First-principles data

At the r²SCAN-D4/SMD//B3LYP-D4 level, HF₂⁻-induced Si–C bond scission in Si(OH)₃–CH₃ (low-k OSG cluster model) in aqueous solution (1 additional explicit water molecule(s), etchant 1 mol/L, associative pathway) (remark: this method missed its lab check; B3LYP-D4 and ωB97M-V disagree, so the saddle may be misplaced; with so few waters the barrier may be far off) shows an effective activation Gibbs energy at 25 °C (maximum rise above the lowest preceding minimum, reactants included) of 135.2 kJ mol⁻¹ and a log10(k_Eyring/s⁻¹) per bond at 25 °C with 1 mol/L etchant of -10.9. According to PBE0-D3(BJ)/SMD//B3LYP-D4, Si–C bond cleavage in Si(OH)₃-CH₂Si(OH)₃ (SiC or SiCO cluster model) via acid hydrolysis with H₃O⁺ in water (3 more waters included explicitly, 1 mol dm⁻³ etchant, proceeds dissociatively) (remark: this method missed its lab check; probably too high, as the hydronium must stay beside the bond) has an effective activation Gibbs energy at 25 °C (maximum rise above the lowest preceding minimum, reactants included) of 152.7 kJ mol⁻¹ and a log10(k_Eyring/s⁻¹) per bond at 25 °C with 1 mol/L etchant of -14.0. At the r²SCAN-D4/SMD//B3LYP-D4 level, aqueous-phase scission of the gallium–nitrogen bond in GaCl₂(H₂O)-NHGa(OH)₂(H₂O) (a molecular model for GaN) by HF (pathway with the entering group first bound to the metal, at 1 M etchant with 3 more explicit waters) (remark: this method missed its lab check; the metal has fewer neighbors than in many solids, so may react far more easily than its film; the metal may hold too few waters; ωB97M-V's barriers on metals are below measured ones; forms with a further bridge, which can be much lower, were left out) shows an effective activation Gibbs energy at 25 °C (maximum rise above the lowest preceding minimum, reactants included) of 58.2 kJ mol⁻¹ and a log10(k_Eyring/s⁻¹) per bond at 25 °C with 1 mol/L etchant of 2.6. According to r²SCAN-D4/SMD//B3LYP-D4, the cleavage of the Mo–O bond by aqueous F⁻ in the MoO₂(OH)-OMoO₂OH cluster model of MoO₃ (1 additional explicit water molecule(s), 1 M etchant, pathway starting with coordination of the new group to the metal) (remark: this method missed its lab check; the metal has fewer neighbors than in many solids, so may react far more easily than its film; the metal may hold too few waters; with so few waters the barrier may be far off; ωB97M-V's barriers on metals are below measured ones; forms with a further bridge, which can be much lower, were left out) has an effective activation Gibbs energy at 25 °C (maximum rise above the lowest preceding minimum, reactants included) of 25.6 kJ mol⁻¹ and a log10(k_Eyring/s⁻¹) per bond at 25 °C with 1 mol/L etchant of 8.3. At the ωB97M-V/SMD//B3LYP-D4 level, hydrolytic cleavage of the silicon–nitrogen bond of the SiBN model compound SiF₃-NHBH₂ by H₃O⁺ in aqueous acid (1 M etchant, 3 more waters treated explicitly, associative channel) (remark: this method missed its lab check; probably too high, as the hydronium must stay beside the bond; ωB97M-V's Si-N barriers are far below those from measured etch rates) shows an effective activation Gibbs energy at 25 °C (maximum rise above the lowest preceding minimum, reactants included) of 88.4 kJ mol⁻¹, a log10(k_Eyring/s⁻¹) per bond at 25 °C with 1 mol/L etchant of -2.7 and a per-bond log_10(k_TST/L mol⁻¹ s⁻¹) at 25 °C in the dilute limit of -2.7. At the ωB97M-V/C-PCM//B3LYP-D4 level, the aqueous oxidation of the Si-Si bond of SiH2(NH2)-SiH3 (a cluster model of silicon-rich nitride) by H2O2 (stepwise oxidative pathway, 1 M etchant, 3 added explicit waters) (remark: this method missed its lab check; probably overstates the barrier, as another protonated group would leave first; probably too high, as this functional overestimates saddles with a long O-O bond) shows an effective activation Gibbs energy at 25 °C (maximum rise above the lowest preceding minimum, reactants included) of 65.7 kJ mol⁻¹ and a log10(k_Eyring/s⁻¹) per bond at 25 °C with 1 mol/L etchant of 1.3. At the ωB97M-V/C-PCM//B3LYP-D4 level, the breaking of the Si-N bond by HF₂⁻(aq) in SiN_x modeled as the cluster Si(NH₂)₂(OH)-NHSiH₃ (1 M etchant, 6 more waters treated explicitly, associative channel) (remark: this method missed its lab check; probably overstates the barrier, as another protonated group would leave first; a lower path may exist; ωB97M-V's Si-N barriers are far below those from measured etch rates) shows an effective activation Gibbs energy at 25 °C (maximum rise above the lowest preceding minimum, reactants included) of 76.6 kJ mol⁻¹ and a log10(k_Eyring/s⁻¹) per bond at 25 °C with 1 mol/L etchant of -0.6. At the ωB97M-V/C-PCM//B3LYP-D4 level, the aqueous cleavage of the Si-B bond of Si(OH)3-BH3⁻ (a cluster model of boron-doped silicon) by F⁻ (3 further explicit waters, etchant at 1 mol/L, a second alternative to the lowest path found, dissociative path) (remark: this method missed its lab check; continuum solvation is poor at so high a charge) shows an effective activation Gibbs energy at 25 °C (maximum rise above the lowest preceding minimum, reactants included) of 163.2 kJ mol⁻¹. According to ωB97M-V/SMD//B3LYP-D4, the aqueous cleavage of the Hf-O bond of Hf(OH)3-OZr(OH)3 (a cluster model of doped or mixed HfO2) by water (hydrolytic cleavage in neat water with 3 additional explicit waters) (remark: this method missed its lab check; the metal has fewer neighbors than in many solids, so may react far more easily than its film; the metal may hold too few waters; ωB97M-V's barriers on metals are below measured ones; forms with a further bridge, which can be much lower, were left out) has an effective activation Gibbs energy at 25 °C (maximum rise above the lowest preceding minimum, reactants included) of 54.8 kJ mol⁻¹ and a lg(k/s⁻¹) per bond from Eyring theory in pure H2O at 25 °C of 3.2. At the r²SCAN-D4/SMD//B3LYP-D4 level, cleavage of Si-O in Si(CH₂CH₂CF₃)(OH)₂-OSiH₃ by H₃PO₄ in water, Si(CH₂CH₂CF₃)(OH)₂-OSiH₃ being a cluster model of either a low-k film or a silane monolayer (1 M etchant, 3 more waters treated explicitly, associative channel) (remark: this method missed its lab check; a lower path may exist) shows an effective activation Gibbs energy at 25 °C (maximum rise above the lowest preceding minimum, reactants included) of 72.3 kJ mol⁻¹ and a log10(k_Eyring/s⁻¹) per bond at 25 °C with 1 mol/L etchant of 0.1. At the DLPNO-CCSD(T)/CBS//B3LYP-D4 plus ωB97M-V/SMD solvation level, aqueous-phase scission of the silicon–oxygen bond in Si(OH)₂F-OSi(OH)₃ (a molecular model for SiO₂) by HF (no extra explicit H2O, [etchant] = 1 M, alternative associative pathway, not the lowest found) (remark: this method missed its lab check) shows an effective activation Gibbs energy at 25 °C (maximum rise above the lowest preceding minimum, reactants included) of 114.9 kJ mol⁻¹. According to ωB97M-V/SMD//B3LYP-D4, the aqueous cleavage of the Si-Si bond of Si(OH)3-SiH2F (a cluster model of silicon) by F⁻ (3 further explicit waters, etchant at 1 mol/L, associative path) (remark: this method missed its lab check) has an effective activation Gibbs energy at 25 °C (maximum rise above the lowest preceding minimum, reactants included) of 43.9 kJ mol⁻¹, a log10(k_Eyring/s⁻¹) per bond at 25 °C with 1 mol/L etchant of 5.1 and a per-bond log_10(k_TST/L mol⁻¹ s⁻¹) at 25 °C in the dilute limit of 5.1. According to DLPNO-CCSD(T)/CBS//B3LYP-D4 plus ωB97M-V/SMD solvation, the aqueous cleavage of the Si-O bond of Si(OSiH3)(OH)2-OSiH3 (a cluster model of SiO2) by HF2⁻ (no further explicit waters, etchant at 1 mol/L, associative path) (remark: this method missed its lab check; with so few waters the barrier may be far off) has an effective activation Gibbs energy at 25 °C (maximum rise above the lowest preceding minimum, reactants included) of 38.7 kJ mol⁻¹ and a log10(k_Eyring/s⁻¹) per bond at 25 °C with 1 mol/L etchant of 6.0. According to ωB97M-V/C-PCM//B3LYP-D4, the Si–N bond-breaking reaction of Si(NH₂)F₂-N(SiH₃)₂ (a cluster representing silicon nitride) with HF and HCl in water (extra explicit H2O: 3, etchant: 1 mol/L, preassociated, mechanism: associative) (remark: this method missed its lab check; a structure keeps a stray imaginary mode; probably overstates the barrier, as another protonated group would leave first; ωB97M-V's Si-N barriers are far below those from measured etch rates) has an effective activation Gibbs energy at 25 °C (maximum rise above the lowest preceding minimum, reactants included) of 32.2 kJ mol⁻¹ and a decadic logarithm of the Eyring–Polanyi rate per bond in s⁻¹ at 25 °C with the pre-formed etchant complex at 1 mol dm⁻³ of 7.2. At the r²SCAN-D4/SMD//B3LYP-D4 level, the aqueous cleavage of the Si-O bond of Si(CH=CH2)(CH3)2-OSiH3 (a cluster model of a silylated oxide or low-k film) by OH⁻ (3 further explicit waters, etchant at 1 mol/L, associative path) (remark: this method missed its lab check) shows an effective activation Gibbs energy at 25 °C (maximum rise above the lowest preceding minimum, reactants included) of 62.1 kJ mol⁻¹ and a log10(k_Eyring/s⁻¹) per bond at 25 °C with 1 mol/L etchant of 1.9. According to LC-ωPBE-D3(BJ)/SMD//B3LYP-D4, the aqueous cleavage of the W-O bond of WO2(OH)-OWO2OH (a cluster model of WO3) by HF2⁻ (4 further explicit waters, etchant at 1 mol/L, a path on which the metal first binds the new group) (remark: this method missed its lab check; the metal has fewer neighbors than in many solids, so may react far more easily than its film; the metal may hold too few waters; ωB97M-V's barriers on metals are below measured ones; forms with a further bridge, which can be much lower, were left out) has an effective activation Gibbs energy at 25 °C (maximum rise above the lowest preceding minimum, reactants included) of 51.9 kJ mol⁻¹ and a log10(k_Eyring/s⁻¹) per bond at 25 °C with 1 mol/L etchant of 3.7. At the LC-ωPBE-D3(BJ)/SMD//B3LYP-D4 level, the aqueous cleavage of the Si-H bond of SiH2(CH3)-H (a cluster model of hydrogen-rich SiC or SiCO) by F⁻ (3 further explicit waters, etchant at 1 mol/L, associative path) (remark: this method missed its lab check) shows an effective activation Gibbs energy at 25 °C (maximum rise above the lowest preceding minimum, reactants included) of 113.7 kJ mol⁻¹ and a log10(k_Eyring/s⁻¹) per bond at 25 °C with 1 mol/L etchant of -7.1. At the LC-ωPBE-D3(BJ)/SMD//B3LYP-D4 level, oxidation of the Ge-H bond of Ge(SiH₃)₃-H (SiGe cluster model) by H₂O₂(aq) with HF(aq) (microsolvated by 3 additional waters, 1 M etchant with its components preassociated, oxidation in a single step) (remark: this method missed its lab check; B3LYP-D4 and ωB97M-V disagree, so the saddle may be misplaced; ωB97M-V's barriers for Ge and SiGe are far above those from measured etch rates) shows an effective activation Gibbs energy at 25 °C (maximum rise above the lowest preceding minimum, reactants included) of 165.0 kJ mol⁻¹ and a decadic logarithm of the Eyring–Polanyi rate per bond in s⁻¹ at 25 °C with the pre-formed etchant complex at 1 mol dm⁻³ of -16.1. According to LC-ωPBE-D3(BJ)/SMD//B3LYP-D4, Al–Sb oxidation by H₂O₂(aq) in AlSb modeled as the Al(OH)₂(H₂O)-SbH₂ cluster (microsolvated by 3 additional H2O, etchant at 1 M, multistep oxidative route, not the lowest identified) (remark: this method missed its lab check; the metal has fewer neighbors than in many solids, so may react far more easily than its film; the metal may hold too few waters; ωB97M-V's barriers on metals are below measured ones) has an effective activation Gibbs energy at 25 °C (maximum rise above the lowest preceding minimum, reactants included) of 69.4 kJ mol⁻¹. At the DLPNO-CCSD(T)/CBS//B3LYP-D4 plus ωB97M-V/SMD solvation level, aqueous-phase scission of the silicon–oxygen bond in SiF₃-OSiH₃ (a molecular model for SiO₂) by HF (1 additional explicit water molecule(s), etchant 1 mol/L, associative pathway) (remark: this method missed its lab check) shows an effective activation Gibbs energy at 25 °C (maximum rise above the lowest preceding minimum, reactants included) of 68.1 kJ mol⁻¹ and a log10(k_Eyring/s⁻¹) per bond at 25 °C with 1 mol/L etchant of 0.9. According to DLPNO-CCSD(T)/CBS//B3LYP-D4 plus ωB97M-V/SMD solvation, the aqueous cleavage of the B-F bond of [BF3-F]⁻ by water (helped by HF) (3 further explicit waters, etchant at 1 mol/L, an alternative to the lowest path found, dissociative path) (remark: this method missed its lab check; rough, as a constrained structure stands in for a saddle) has an effective activation Gibbs energy at 25 °C (maximum rise above the lowest preceding minimum, reactants included) of 152.0 kJ mol⁻¹. At the ωB97M-V/C-PCM//B3LYP-D4 level, the aqueous cleavage of the B-N bond of B(NH2)(OH)-NHB(NH2)2 (a cluster model of boron nitride) by water (3 further explicit waters, in pure water, an alternative to the lowest path found, associative path) (remark: this method missed its lab check) shows an effective activation Gibbs energy at 25 °C (maximum rise above the lowest preceding minimum, reactants included) of 94.1 kJ mol⁻¹. According to ωB97M-V/C-PCM//B3LYP-D4, the aqueous cleavage of the Si-O bond of Si(OH)2-O in the ring Si(OH)2O(SiH2O) (a cluster model of strained SiO2) by H2F3⁻ (3 further explicit waters, etchant at 1 mol/L, associative path) (remark: this method missed its lab check) has an effective activation Gibbs energy at 25 °C (maximum rise above the lowest preceding minimum, reactants included) of 29.7 kJ mol⁻¹ and a log10(k_Eyring/s⁻¹) per bond at 25 °C with 1 mol/L etchant of 7.6. At the PBE0-D3(BJ)/SMD//B3LYP-D4 level, the breaking of the Si-N bond by HF₂⁻(aq) in SiN_x modeled as the cluster Si(OH)₃-NHSiH₃ (1 M etchant, 4 more waters treated explicitly, associative channel) (remark: this method missed its lab check; ωB97M-V's Si-N barriers are far below those from measured etch rates) shows an effective activation Gibbs energy at 25 °C (maximum rise above the lowest preceding minimum, reactants included) of 46.4 kJ mol⁻¹ and a log10(k_Eyring/s⁻¹) per bond at 25 °C with 1 mol/L etchant of 4.7. According to ωB97M-V/SMD//B3LYP-D4, the attack of aqueous F⁻, accompanied by NH₄⁺, on SiGe (modeled by the Si(GeH₃)₃-GeH₃ cluster) with rupture of the Si–Ge bond (extra explicit H2O: 3, etchant: 1 mol/L, preassociated, mechanism: associative) (remark: this method missed its lab check; ωB97M-V's barriers for Ge and SiGe are far above those from measured etch rates) has an effective activation Gibbs energy at 25 °C (maximum rise above the lowest preceding minimum, reactants included) of 120.5 kJ mol⁻¹ and a decadic logarithm of the Eyring–Polanyi rate per bond in s⁻¹ at 25 °C with the pre-formed etchant complex at 1 mol dm⁻³ of -8.3. At the ωB97M-V/C-PCM//B3LYP-D4 level, the aqueous cleavage of the Si-Si bond of SiF-Si at a corner of a ten-atom cage cut from silicon and capped with H, as on a (111) face (a cluster model of silicon) by acid hydrolysis with H3O⁺ (3 additional explicit water molecules, 1 M etchant, direct pathway without an adduct, not the lowest path found) (remark: this method missed its lab check; a structure keeps a stray imaginary mode; probably too high, as the hydronium must stay beside the bond) shows an effective activation Gibbs energy at 25 °C (maximum rise above the lowest preceding minimum, reactants included) of 184.6 kJ mol⁻¹. At the ωB97M-V/C-PCM//B3LYP-D4 level, the aqueous cleavage of the Si-N bond of Si(OH)3-NHSi(NH2)3 (a cluster model of silicon nitride) by H3PO4 (3 further explicit waters, etchant at 1 mol/L, associative path) (remark: this method missed its lab check; ωB97M-V's Si-N barriers are far below those from measured etch rates) shows an effective activation Gibbs energy at 25 °C (maximum rise above the lowest preceding minimum, reactants included) of 51.3 kJ mol⁻¹ and a log10(k_Eyring/s⁻¹) per bond at 25 °C with 1 mol/L etchant of 3.8. At the ωB97M-V/C-PCM//B3LYP-D4 level, the aqueous cleavage of the Si-O bond of SiF-O at a corner of the cube Si8O12, whose other corners bear H (a cluster model of SiO2) by HF2⁻ (1 M etchant, 3 more waters treated explicitly, associative channel) (remark: this method missed its lab check) shows an effective activation Gibbs energy at 25 °C (maximum rise above the lowest preceding minimum, reactants included) of 49.4 kJ mol⁻¹ and a log10(k_Eyring/s⁻¹) per bond at 25 °C with 1 mol/L etchant of 4.1. At the r²SCAN-D4/SMD//B3LYP-D4 level, the Si etch reaction in which OH⁻(aq) accompanied by N(CH₃)₄⁺(aq) cleaves the Si-Si bond of the model cluster Si(SiH₃)₃-SiH₃ (extra explicit H2O: 3, etchant: 1 mol/L, preassociated, mechanism: associative) (remark: this method missed its lab check) shows an effective activation Gibbs energy at 25 °C (maximum rise above the lowest preceding minimum, reactants included) of 65.3 kJ mol⁻¹ and a decadic logarithm of the Eyring–Polanyi rate per bond in s⁻¹ at 25 °C with the pre-formed etchant complex at 1 mol dm⁻³ of 1.4. According to ωB97M-V/SMD//B3LYP-D4, the aqueous cleavage of the Si-O bond of Si(OSiH3)(OH)2-OSiH3 (a cluster model of SiO2) by acid hydrolysis with H3O⁺ (2 further explicit waters, etchant at 1 mol/L, associative path) (remark: this method missed its lab check; probably too high, as the hydronium must stay beside the bond) has an effective activation Gibbs energy at 25 °C (maximum rise above the lowest preceding minimum, reactants included) of 82.8 kJ mol⁻¹, a log10(k_Eyring/s⁻¹) per bond at 25 °C with 1 mol/L etchant of -1.7 and a per-bond log_10(k_TST/L mol⁻¹ s⁻¹) at 25 °C in the dilute limit of -1.7. At the ωB97M-V/C-PCM//B3LYP-D4 level, the aqueous cleavage of the Ge-O bond of GeH(SiH3)2-OH (a cluster model of SiGe) by F⁻ (3 further explicit waters, etchant at 1 mol/L, associative path) (remark: this method missed its lab check; rough, as its top isn't a saddle) shows an effective activation Gibbs energy at 25 °C (maximum rise above the lowest preceding minimum, reactants included) of 84.3 kJ mol⁻¹ and a log10(k_Eyring/s⁻¹) per bond at 25 °C with 1 mol/L etchant of -2.0. According to LC-ωPBE-D3(BJ)/SMD//B3LYP-D4, Ge-Si bond breaking by HF₂⁻(aq) in SiGe modeled as a GeH₂F-SiH₃ cluster (with 3 extra explicit solvent waters and 1 molar etchant, a second alternative (associative) to the lowest-lying pathway found) (remark: this method missed its lab check; rough, as a constrained structure stands in for a saddle; ωB97M-V's barriers for Ge and SiGe are far above those from measured etch rates) has an effective activation Gibbs energy at 25 °C (maximum rise above the lowest preceding minimum, reactants included) of 168.3 kJ mol⁻¹.